Simulation summary

| crystal | symmetry | method | remark | result |
|---|---|---|---|---|
| NiO6RhTe | No. 102 | PBEsol+U | signs depend on the cell's orientation | piezoelectric strain coefficient (d15) 5.3 pC/N; piezoelectric strain coefficient (d31) 0.4 pC/N; piezoelectric strain coefficient (d33) -0.9 pC/N |
| Se3TeZn4 | No. 160 | r2SCAN+rVV10 and r2SCAN | signs depend on the cell's orientation | piezoelectric strain coefficient (d15) 0.0 pC/N; piezoelectric strain coefficient (d22) -0.1 pC/N; piezoelectric strain coefficient (d31) 0.1 pC/N; piezoelectric strain coefficient (d33) 0.3 pC/N |
| ZnTe | P63mc | r2SCAN+rVV10 and r2SCAN | signs depend on the cell's orientation | piezoelectric strain coefficient (d15) 0.9 pC/N; piezoelectric strain coefficient (d31) 0.4 pC/N; piezoelectric strain coefficient (d33) -0.9 pC/N |
| La11O24Y5 | No. 5 | r2SCAN | signs depend on the cell's orientation | piezoelectric strain coefficient (d34) 1.2 pC/N; piezoelectric strain coefficient (d36) -0.1 pC/N |
| BaO2Se2SrZn2 | No. 156 | r2SCAN | signs depend on the cell's orientation | piezoelectric strain coefficient (d15) -12.9 pC/N; piezoelectric strain coefficient (d22) 0.8 pC/N; piezoelectric strain coefficient (d31) -2.3 pC/N; piezoelectric strain coefficient (d33) 2.8 pC/N |
| P2PtS6 | No. 5 | r2SCAN+rVV10 and r2SCAN | signs depend on the cell's orientation | piezoelectric strain coefficient (d14) -1.8 pC/N; piezoelectric strain coefficient (d16) -4.7 pC/N; piezoelectric strain coefficient (d21) -2.3 pC/N; piezoelectric strain coefficient (d22) 2.3 pC/N; piezoelectric strain coefficient (d23) 0.4 pC/N; piezoelectric strain coefficient (d25) -2.0 pC/N |
| In3PS3 | No. 31 | r2SCAN+rVV10 and r2SCAN | signs depend on the cell's orientation | piezoelectric strain coefficient (d15) -5.3 pC/N; piezoelectric strain coefficient (d24) -19.8 pC/N; piezoelectric strain coefficient (d31) 1.4 pC/N; piezoelectric strain coefficient (d32) -3.1 pC/N; piezoelectric strain coefficient (d33) 2.0 pC/N |
| hexagonal BaBr2 | P-62m | r2SCAN+rVV10 and r2SCAN | signs depend on the cell's orientation | piezoelectric strain coefficient (d11) -15.9 pC/N |
| nickel stannate | No. 161 | r2SCAN+U and HSE06 | signs depend on the cell's orientation | piezoelectric strain coefficient (d15) 2.2 pC/N; piezoelectric strain coefficient (d22) 0.7 pC/N; piezoelectric strain coefficient (d31) 0.7 pC/N; piezoelectric strain coefficient (d33) -2.5 pC/N |
| BiSbSe2Te | No. 160 | r2SCAN+rVV10 and r2SCAN | signs depend on the cell's orientation | piezoelectric strain coefficient (d15) 31.1 pC/N; piezoelectric strain coefficient (d22) -8.3 pC/N; piezoelectric strain coefficient (d31) -2.0 pC/N; piezoelectric strain coefficient (d33) 20.0 pC/N |
| orthorhombic beryllium silicon nitride | - | r2SCAN | signs depend on the cell's orientation | piezoelectric strain coefficient (d15) 0.0 pC/N; piezoelectric strain coefficient (d24) 0.0 pC/N; piezoelectric strain coefficient (d31) -0.3 pC/N; piezoelectric strain coefficient (d32) -0.4 pC/N; piezoelectric strain coefficient (d33) 0.8 pC/N |
| BiGdNi | No. 216 | r2SCAN and HSE06 | signs depend on the cell's orientation | piezoelectric strain coefficient (d14) 4.6 pC/N |
| beta1-potassium hexafluorouranate(IV) | - | r2SCAN+U and HSE06 | signs depend on the cell's orientation | piezoelectric strain coefficient (d11) 6.5 pC/N |
| V2OF5 | P1 | r2SCAN+U and HSE06 | signs depend on the cell's orientation | piezoelectric strain coefficient (d31) -2.5 pC/N; piezoelectric strain coefficient (d32) -2.8 pC/N; piezoelectric strain coefficient (d33) 0.3 pC/N; piezoelectric strain coefficient (d34) -1.7 pC/N; piezoelectric strain coefficient (d35) 0.2 pC/N; piezoelectric strain coefficient (d36) 2.6 pC/N |
| SSe2 | No. 5 | r2SCAN+rVV10 and r2SCAN | signs depend on the cell's orientation | piezoelectric strain coefficient (d14) -43.6 pC/N; piezoelectric strain coefficient (d16) 141 pC/N; piezoelectric strain coefficient (d21) 49.5 pC/N; piezoelectric strain coefficient (d22) -31.1 pC/N; piezoelectric strain coefficient (d23) -3.0 pC/N; piezoelectric strain coefficient (d25) 35.9 pC/N |
| Ga7S10 | R32 | r2SCAN | signs depend on the cell's orientation | piezoelectric strain coefficient (d11) -1.4 pC/N; piezoelectric strain coefficient (d14) 2.1 pC/N |
| As2La4O3S6 | No. 45 | r2SCAN | signs depend on the cell's orientation | piezoelectric strain coefficient (d15) 6.6 pC/N; piezoelectric strain coefficient (d24) 0.8 pC/N; piezoelectric strain coefficient (d31) 0.0 pC/N; piezoelectric strain coefficient (d32) 2.2 pC/N; piezoelectric strain coefficient (d33) -0.6 pC/N |
| Mg4SeTe3 | No. 115 | r2SCAN+rVV10 and r2SCAN | signs depend on the cell's orientation | piezoelectric strain coefficient (d15) 8.6 pC/N; piezoelectric strain coefficient (d31) 4.5 pC/N |
| Ba3Fe2O9Y | No. 156 | r2SCAN+U and HSE06 | signs depend on the cell's orientation | piezoelectric strain coefficient (d15) -3.3 pC/N; piezoelectric strain coefficient (d22) 0.7 pC/N; piezoelectric strain coefficient (d31) -1.9 pC/N; piezoelectric strain coefficient (d33) 0.4 pC/N |
| wurtzite GeSi | No. 186 | r2SCAN | signs depend on the cell's orientation | piezoelectric strain coefficient (d15) -0.2 pC/N; piezoelectric strain coefficient (d31) -0.1 pC/N; piezoelectric strain coefficient (d33) 0.1 pC/N |
| Cd3S2Se | No. 43 | r2SCAN+rVV10 and r2SCAN | signs depend on the cell's orientation | piezoelectric strain coefficient (d15) -12.7 pC/N; piezoelectric strain coefficient (d24) 12.7 pC/N; piezoelectric strain coefficient (d31) -6.3 pC/N; piezoelectric strain coefficient (d32) 6.3 pC/N; piezoelectric strain coefficient (d33) 0.0 pC/N |
| Be4H2O9Si2 | No. 36 | r2SCAN | signs depend on the cell's orientation | piezoelectric strain coefficient (d15) 0.3 pC/N; piezoelectric strain coefficient (d24) 1.0 pC/N; piezoelectric strain coefficient (d31) 0.6 pC/N; piezoelectric strain coefficient (d32) 2.0 pC/N; piezoelectric strain coefficient (d33) 2.5 pC/N |
| O8TiV3 | No. 9 | r2SCAN+U and HSE06 | signs depend on the cell's orientation | piezoelectric strain coefficient (d11) 3.0 pC/N; piezoelectric strain coefficient (d12) -2.2 pC/N; piezoelectric strain coefficient (d13) -1.1 pC/N; piezoelectric strain coefficient (d15) -0.9 pC/N; piezoelectric strain coefficient (d24) 1.5 pC/N; piezoelectric strain coefficient (d26) 0.7 pC/N |
| Cu3TaTe2Se2 | Cmm2 | r2SCAN+rVV10 and r2SCAN | signs depend on the cell's orientation | piezoelectric strain coefficient (d15) 4.5 pC/N; piezoelectric strain coefficient (d24) -5.6 pC/N; piezoelectric strain coefficient (d31) 0.8 pC/N; piezoelectric strain coefficient (d32) -2.8 pC/N; piezoelectric strain coefficient (d33) 0.2 pC/N |